DFT results

At the r2SCAN level, YbZr2Ru3 (P4/mmm) shows a magnitude of m_s(Yb) with SOC of 0.49 μ_B.

According to r2SCAN+U, Li6NiO4 (Pmmn) has a hole effective mass along [010] of 2.1 m₀, a m_h* (∥ a) of 22 m₀ and a m_h* (∥ c) of 33 m₀.

At the r2SCAN level, Zr6GeAs3P2 (C2/m, No. 12) shows a real part of the dielectric function at 633 nm of 3.2 and an ε″(633 nm) of 15.

At the r2SCAN+rVV10 level, W3MoTe2Se6 (P-6m2) shows a calculated electronic band gap of 0.83 eV.

At the r2SCAN level, YbAg2 (I4/mmm, No. 139) shows an occupation n_5d per Yb atom of 2.1, a centre of gravity of the occupied Yb 5d states with respect to the Fermi energy of -2.45 eV, an occupation n_4f per Yb atom of 13.7, a centre of gravity of the occupied Yb 4f states with respect to the Fermi energy of -0.42 eV, an occupation n_4d per Ag atom of 9.8 and a centre of gravity of the occupied Ag 4d states with respect to the Fermi energy of -4.99 eV.

At the r2SCAN+rVV10 level, AgGaP2S6 (C2, No. 5) shows a B/G ratio of 1.87, a speed of longitudinal sound waves of 4.14 km/s, a transverse wave speed c_T of 2.31 km/s, a v_m of 2.58 km/s, a Debye temperature T_D of 280 K and a κ_min of 0.65 W/m·K.

According to r2SCAN, YZrGa (P4/nmm, No. 129) has a ΔH_f of -0.52 eV per atom.

At the r2SCAN level, Zr6Pd2O (P21/c) shows a closest Zr–O contact distance of 2.25 Å and a closest Zr–Pd contact distance of 2.67 Å.

At the r2SCAN+rVV10 level, Ba2GaGeN (P21/m) shows an elastic constant C46 of -0.6 GPa.

According to r2SCAN shifted to the HSE06 gap, sodium carbide (Na2C2) (I4_1/acd, No. 142) has a zero-frequency electronic refractive index of 1.63, an optical permittivity ε_opt of 2.64, a real part of the complex refractive index at 589 nm of 1.66, a zero-frequency electronic birefringence Δn(0) of 0.107, an optical anisotropy Δn (589 nm) of 0.116 and an Abbe coefficient of 29.

According to r2SCAN, barium zincate (BaZnO2) (R-3m, No. 166) has a mean Bader atomic volume of barium of 26.0 Å3, a mean Bader atomic volume of zinc of 23.3 Å3 and a mean Bader atomic volume of oxygen of 19.8 Å3.

According to HSE06, CuNiF2 (R-3m, No. 166) has a largest magnitude of the magnetisation integrated over one Ni-centred atomic sphere of 1.73 μ_B and a largest magnitude of the magnetisation integrated over one F-centred atomic sphere of 0.11 μ_B.

According to r2SCAN+rVV10, Cs2MgBr3Cl (Immm) has a splitting of the top two valence bands of 0.03 eV.

According to r2SCAN+rVV10, Ba2HfS4 (P2_1/m, No. 11) has a conduction-band effective mass of 0.72 m₀.

According to r2SCAN+rVV10, C6H4PbS2 (P2_1/c, No. 14) has a closest C–H contact distance of 1.08 Å, a shortest C–C distance of 1.39 Å, a closest C–S contact distance of 1.77 Å and a closest Pb–S contact distance of 2.85 Å.

According to r2SCAN, Sc2Ir12Si7 (P-6, No. 174) has a real part of the dielectric function at 633 nm of 6.6 and an ε″(633 nm) of 25.

At the r2SCAN level, PdCu4Zn (C2/m) shows an abs. cross section per particle volume (small sphere in water, 400–700 nm) of 24 μm²/μm³ and an abs. cross section per particle volume (small sphere in water, 700–1350 nm) of 2.7 μm²/μm³.

At the HSE06 level, CuBeCr4Se8 (F-43m, No. 216) shows a calculated electronic band gap of 0.00 eV.

According to r2SCAN, LaMgIn (P-62m, No. 189) has an atomic volume of 28.7 Å3/atom.

According to r2SCAN+U+rVV10, Sr2Bi2CuO6 (Cccm, No. 66) has an atomic volume of 15.8 Å3/atom.

According to r2SCAN, Ag2CuS2 (Immm, No. 71) has an electronic density of states at the Fermi level N(E_F) of 0.35 per eV per atom.

At the HSE06 level, Cd2PaPuO8 (Cmmm, No. 65) shows a calculated electronic band gap of 2.53 eV.

According to r2SCAN, ZrAg2Zn9 (R-3m, No. 166) has a shear modulus G of 30.9 GPa, a tensile modulus of 84.4 GPa, a Poisson's ratio (μ) of 0.36, a mass per unit volume of 8.14 g/cm^3, a bulk modulus under hydrostatic loading of 103 GPa and an A_U of 1.9.

According to r2SCAN+U+rVV10, Tl3MnCl5 (I4/mcm, No. 140) has a ΔH_f of -1.31 eV per atom.

According to r2SCAN, hexagonal Laves phase GdRu2 has a mean Bader atomic volume of gadolinium of 16.2 Å3 and a mean Bader atomic volume of ruthenium of 18.8 Å3.

At the r2SCAN+SOC level, Dion–Jacobson RbSr2Ta3O10 shows a valence-band spin-splitting energy of 0.00 meV, a valence-band spin-splitting constant of 0.00 eV Å, a conduction-electron spin splitting of 0.00 meV and a SOC-induced spin-splitting parameter α (conduction band) of 0.00 eV Å.

According to r2SCAN+rVV10, C10H14Cl2N4OZn (P-1) has a ΔE_hull of 216 meV/atom, a crystal binding energy relative to isolated atoms of 4.50 eV per atom and a mass per unit volume of 1.72 g/cm^3.

At the HSE06 level, Sr2CaAsN (P4/mmm, No. 123) shows a calculated smallest direct gap of 0.94 eV and a calculated band-gap energy (incl. SOC) of 0.92 eV.

At the r2SCAN level, BaMgH3F (Cmcm) shows a ΔE_hull of 24 meV/atom, a crystal binding energy relative to isolated atoms of 3.30 eV per atom and a mass per unit volume of 3.79 g/cm^3.

According to r2SCAN+rVV10, RbHg2InTe4 (I222, No. 23) has a calculated electronic band gap of 1.46 eV.

According to r2SCAN, FePt3 (Cmmm, No. 65) has a shear modulus G of 91.7 GPa, a tensile modulus of 245 GPa, a Poisson's ratio (μ) of 0.33, a mass per unit volume of 18.1 g/cm^3, a bulk modulus under hydrostatic loading of 244 GPa and an A_U of 0.41. In experiments on FePt3 (isoferroplatinum, Pm-3m), the density is 18.41 g/cm³ (calculated from X-ray cell).

According to r2SCAN, IrGa2Ge (Cmcm, No. 63) has a shortest Ga–Ga distance of 2.45 Å and a closest Ir–Ge contact distance of 2.52 Å.